Calculated properties

Task: estimate the r2SCAN+D3(BJ) result for PtSeS (P3m1).
Answer: energy of mixing ΔE$_{mix}$ (reference states: PtS$_{2}$ and PtSe$_{2}$, both in space group P-3m1) 11.64 meV/atom